First-principles data

At the PBEsol+DMFT level, Mn2CuS4 (space group I41/amd, no. 141) shows a largest persistent d-electron local moment in the paramagnet of 3.337 μB and a max. d-shell μ_inst of 3.559 μB. According to PBEsol+DMFT, Pt2Co3Fe3 (space group Fmmm, no. 69) has a largest persistent d-electron local moment in the paramagnet of 2.266 μB and a max. d-shell μ_inst of 2.630 μB. At the PBEsol+DMFT level, a neutral Mn-on-Zr antisite defect (site 1 of 2) in MnTiZr2S6 (space group R3, no. 146) (cell size N_atoms = 30) shows a largest persistent d-electron local moment in the paramagnet of 4.231 μB and a max. d-shell μ_inst of 4.306 μB. According to PBEsol+DMFT, substitutional Fe on the Ni site in CdNi4Sc (space group F-43m, no. 216) (1 out of 16) has a largest persistent d-electron local moment in the paramagnet of 2.184 μB and a max. d-shell μ_inst of 2.513 μB. At the PBEsol+DMFT level, half-Heusler BiNiSc (110) (space group F-43m, no. 216) (6.5 Å thick layer) shows a largest persistent d-electron local moment in the paramagnet of 0.030 μB and a max. d-shell μ_inst of 0.957 μB. At the PBEsol+DMFT level, InAgTi (space group C2/m, no. 12) shows a largest persistent d-electron local moment in the paramagnet of 0.609 μB, a max. d-shell μ_inst of 1.744 μB and a quasiparticle mass renormalisation of 1.626. According to PBEsol+DMFT, Ni4Fe3 (001) (space group Immm, no. 71) (8.7 Å thick layer) has a largest persistent d-electron local moment in the paramagnet of 2.378 μB and a max. d-shell μ_inst of 2.652 μB. According to PBEsol+DMFT, substitutional Mn on the Cu site in chalcopyrite CuBS2 (1 out of 8) has a largest persistent d-electron local moment in the paramagnet of 3.713 μB and a max. d-shell μ_inst of 3.779 μB. At the PBEsol+DMFT level, half-Heusler PtTiGe shows a largest persistent d-electron local moment in the paramagnet of 0.030 μB and a max. d-shell μ_inst of 1.573 μB. According to PBEsol+DMFT, substitutional Cr on the vanadium site in a sheet of VZrHfS6 (1 out of 4) has a largest persistent d-electron local moment in the paramagnet of 2.957 μB and a max. d-shell μ_inst of 3.217 μB. At the PBEsol+DMFT level, O substituting for N in La2NiN2 (space group I4/mmm) (1 in 10) shows a largest persistent d-electron local moment in the paramagnet of 0.013 μB and a max. d-shell μ_inst of 0.897 μB. According to PBEsol+DMFT, the (010) surface of orthorhombic MnNiGe (space group Pnma) (3.6 Å film) has a largest persistent d-electron local moment in the paramagnet of 3.828 μB and a max. d-shell μ_inst of 3.927 μB. At the PBEsol+DMFT level, FeSi-type RuGe shows a largest persistent d-electron local moment in the paramagnet of 0.084 μB and a max. d-shell μ_inst of 1.468 μB. According to PBEsol+DMFT, MnOF2 (010) (space group P21/c, no. 14) (12.3 Å thick layer) has a largest persistent d-electron local moment in the paramagnet of 4.714 μB and a max. d-shell μ_inst of 4.749 μB. According to PBEsol+DMFT, VTiZr3N5 (space group Imm2, no. 44) (remark: not the ground state) has a largest persistent d-electron local moment in the paramagnet of 2.316 μB and a max. d-shell μ_inst of 2.637 μB. At the PBEsol+DMFT level, Au3Mn (100) (space group I4/mmm, no. 139) (8.0 Å thick layer) shows a largest persistent d-electron local moment in the paramagnet of 4.066 μB and a max. d-shell μ_inst of 4.125 μB.